Simulation summary

NiAl$_3$ (Pnma), cementite-type, c < a < b, relaxed uniaxial tension along [100] | DFT-r2SCAN | Ni-Al bond length (most elongated bond of this type) under a tensile strain of 12.5%: 2.819 angstrom | Ni-Al bond length (most elongated bond of this type) under a tensile strain of 15%: 2.922 angstrom